First-principles data

According to HSE06, Cd on Si's site in β-Si3N4 (P63/m) (charge -1, spin 1/2, about Cs symmetry, nucleus: N with 3 Si at 1.74 to 1.77 Å, 2.87 Å from the atom with the most spin, mean of 2 alike) has an isotropic ¹⁴N hfcc of 4.43 MHz, a ¹⁴N anisotropic hyperfine constant b (A∥ = a + 2b) of 3.75 MHz, a quadrupolar coupling constant C_Q for nitrogen-14 of -1.70 MHz, an asymmetry parameter of the electric-field-gradient (EFG) tensor of 0.06, a spin density integrated over the atom's Voronoi cell of 0.063 electrons and an atomic s spin population ρ_s (PAW sphere) of 0.002 electrons. At the HSE06 level, a B vacancy next to a N-on-B antisite defect in h-BN (P6_3/mmc) (at the measured lattice, charge -2, spin 1/2, about C1 symmetry, nucleus: N with 3 N at 1.29 to 1.42 Å, part of the defect and with the most spin) shows an isotropic ¹⁴N hfcc of 33.1 MHz, a ¹⁴N anisotropic hyperfine constant b (A∥ = a + 2b) of 26.3 MHz, a quadrupolar coupling constant C_Q for nitrogen-14 of -6.03 MHz, an asymmetry parameter of the electric-field-gradient (EFG) tensor of 0.39, a spin density integrated over the atom's Voronoi cell of 0.385 electrons and an atomic s spin population ρ_s (PAW sphere) of 0.017 electrons. According to r2SCAN on HSE06 geometries, As on N's site next to Ca on Ga's site in wurtzite GaN (P63mc) (charge +2, spin 1/2, about C1 symmetry, nucleus: N with 3 Ga at 1.89 to 1.94 Å and 1 Ca at 2.17 Å, 3.13 Å from the atom with the most spin) (remark: in a test radical the isotropic part was over 25% off the all-electron value) has an isotropic ¹⁴N hfcc of 10.9 MHz and a ¹⁴N anisotropic hyperfine constant b (A∥ = a + 2b) of 4.78 MHz. At the PBEsol on HSE06 geometries level, Zr on Hf's site next to interstitial N in monoclinic HfO2 (P21/c) (charge 0, spin 1/2, about C1 symmetry, nucleus: N with 1 O at 1.38 Å, 2 Hf at 2.18 to 2.21 Å and 1 Zr at 2.73 Å, part of the defect and with the most spin) (remark: this charge is never the stable one) shows an isotropic ¹⁴N hfcc of 15.3 MHz, a ¹⁴N anisotropic hyperfine constant b (A∥ = a + 2b) of 32.6 MHz, a quadrupolar coupling constant C_Q for nitrogen-14 of -5.67 MHz and a spin density integrated over the atom's Voronoi cell of 0.619 electrons. According to DD-PBE0 on HSE06 geometries, Sc incorporated on the Al sublattice next to Ge incorporated on the Al sublattice in w-AlN (charge 0, spin 1/2, about C1 symmetry, nucleus: N with 3 Al at 1.88 to 1.92 Å and 1 Ge at 1.93 Å, 1.93 Å from the atom with the most spin) (remark: this charge is never the stable one) has an isotropic ¹⁴N hfcc of 51.8 MHz, a ¹⁴N anisotropic hyperfine constant b (A∥ = a + 2b) of 4.62 MHz, a quadrupolar coupling constant C_Q for nitrogen-14 of 1.71 MHz and a spin density integrated over the atom's Voronoi cell of 0.105 electrons. According to r2SCAN on HSE06 geometries, N incorporated on the O sublattice next to Li incorporated on the Mg sublattice in rock-salt MgO (charge -1, spin 1/2, about C4v symmetry, nucleus: N with 5 Mg at 2.10 to 2.14 Å and 1 Li at 2.23 Å, part of the defect and with the most spin) (remark: in a test radical the isotropic part was over 25% off the all-electron value) has an isotropic ¹⁴N hfcc of 37.3 MHz and a ¹⁴N anisotropic hyperfine constant b (A∥ = a + 2b) of 36.3 MHz. At the r2SCAN on HSE06 geometries level, N on O's site next to Si on La's site in hexagonal La2O3 (P-3m1) (charge +3, spin 1/2, on the O site with 4 La at a mean 2.39 Å, about C1 symmetry, nucleus: N with 1 O at 1.36 Å, 1 Si at 1.82 Å and 2 La at 2.71 to 3.01 Å, part of the defect and with the most spin) (remark: in a test radical the isotropic part was over 25% off the all-electron value) shows an isotropic ¹⁴N hfcc of 47.3 MHz and a ¹⁴N anisotropic hyperfine constant b (A∥ = a + 2b) of 33.7 MHz. At the DD-PBE0 on HSE06 geometries level, a P-on-In antisite defect next to N incorporated on the P sublattice in ZB InP (charge +1, spin 1/2, about C3v symmetry, nucleus: N with 3 In at 2.21 Å, part of the defect and with the most spin) (remark: this charge is never the stable one) shows an isotropic ¹⁴N hfcc of 27.9 MHz, a ¹⁴N anisotropic hyperfine constant b (A∥ = a + 2b) of 35.0 MHz, a quadrupolar coupling constant C_Q for nitrogen-14 of 2.30 MHz and a spin density integrated over the atom's Voronoi cell of 0.792 electrons.